Calculated properties

When interstitial hydrogen (H_i) in ferroelectric lithium niobate is calculated with DD-RSH-CAM, the nearest-neighbour H–O distance, charge state +1 is 0.97 Å, the nearest-neighbour H–O distance, charge state 0 is 0.96 Å and the nearest-neighbour H–Nb distance, charge state -1 is 1.68 Å.